Computed values

free-standing α-Al$_2$O$_3$ in the corundum structure (R-3c, (0001) slab, thickness = 7 cation layers), indexed on a 4.8 × 4.8 × 13.0 Å cell, 2×2 cell, bare, doped with 2 N for O and 1 O vacancy per 78 Å² cell, dopants in the second cation layer
functional: one-shot HSE06 on r2SCAN+rVV10 orbitals and geometries
remark: not checked against measurements; includes a move of the O vacancy to the surface
solution energy (taking up NH3 and giving off H2O): 3.510 eV per N

free-standing HfO$_2$ slab (parent phase: antipolar orthorhombic Pbca, orientation: (001), cation layers: 6), indexed on a 10.0 × 5.2 × 5.0 Å cell, bare, doped with 2 N for O and 1 O vacancy per 52 Å² cell, dopants in the outermost cation layer
functional: PBEsol on r2SCAN+rVV10 geometries
remark: not checked against measurements
solution energy (taking up NH3 and giving off H2O): 1.854 eV per N
change on doping in the vacuum-level step (face near the dopants minus far face): -0.97 eV